Calculated properties

MnBO3 (C2/c) / PBE+U / density: 3.96 g/cc
Sr₂PdO₃ (Immm, no. 71) / r²SCAN+rVV10 / density: 6.13 g/cc / decomposition energy ΔEd (compound minus competing phases): -39 meV/atom / energy of cohesion: 5.15 eV atom⁻¹; vs experiment: density = 6.06 g/cm³ (X-ray density, X-ray powder diffraction)